Simulation summary

Formula; Symmetry; Theory; Result
hexagonal PbCu₂Zr; P6₃/mmc, no. 194; r²SCAN; "density 10.00 g/cm^3; average nearest-neighbor distance 2.583 Å; unit-cell edge length a 4.363 Å; unit-cell edge length c 8.569 Å; mean distance d_avg of the 6 nearest atoms from the Pb site 2.685 Å"
monoclinic C₁₃H₉BrN₂O₂Se; P2₁/c, no. 14; r2SCAN+D3(BJ); formation energy per atom -0.08 eV atom⁻¹